Calculated properties

With DFT (PBE), we obtain for C2 Ge2 Si1 Sn3 in Cmm2 (remark: doubtful: the cell and its end members may not have kept one structure) an energy of mixing from Sn3SiGe4 and Sn3SiC4 in the P-43m structure of 235.4 meV/atom.